- TiS₃ (Cmcm, no. 63), sheet, 1 monolayer: HSE06+D3 energy of cleavage 0.27 J/m²
- La₂ScAlO₆ (P2₁/c, no. 14), germanium-on-aluminum substitution, site fraction 1/4: PBEsol calculated largest gap near EF 3.668 eV, calculated ε(lowest unoccupied) − ε(highest occupied) 0.000 eV
- Ir₄Rh₃ (I4/mmm, no. 139), (101)-oriented surface, d_slab = 8.0 Å: vdW-DF2 (remark: doubtful: it includes the strain energy of another functional's geometry) E_surf 1.98 J/m²
- CaScTiPt2 (I-4m2), (100) surface, 6.6 Å film: PBEsol E_surf 1.43 J/m²
- Sc₃HfPd₄ (R3̄m, no. 166), (112̄0)-oriented surface, d_slab = 4.6 Å: PBEsol E_surf 1.37 J/m²
- PtZn₃ (Pmmn, no. 59): PBEsol (remark: without LO-TO splitting) maximum zone-center phonon frequency (no LO-TO splitting) 220 cm^-1
- Zr₃Ir₄ (R3̄, no. 148), platinum-on-iridium substitution (14-fold site), site fraction 1/16: r2SCAN DOS within ~0.4 eV of EF 0.551 states/eV per atom
- Al5As4Sb (Cm), neutral Sb vacancy, 50-atom cell: PBEsol net spin magnetic moment per cell 0.998 Bohr magnetons, maximum spin magnetic moment on a single atom 0.087 Bohr magnetons